Compound	Case	Method	Remark	Result
reaction SiH3N(CH3)2* → SiH2N(CH3)2* + H* on Co/Si-terminated CoSi(100) precovered with 1.3 iPr-amd per nm²	1.56 nm² cell, iPr-amd: N,N'-diisopropylacetamidinate	optB88-vdW//rev-vdW-DF2	the same calculation in rev-vdW-DF2 missed its lab check on clean surfaces' barriers; it may split as it lands	intrinsic activation energy of the surface step, from the adsorbed reactant 0.08 eV
surface reaction cyclo[CH(SiCl3)CHCHCHCH](ads) → Cp(ads) + SiCl3(ads) on δ-Ni2Si(100) with Ni termination (b < a < c setting)	-	RPBE//rev-vdW-DF2	-	intrinsic activation energy of the surface step, from the adsorbed reactant 1.67 eV; apparent activation energy relative to the gas-phase reactant 0.85 eV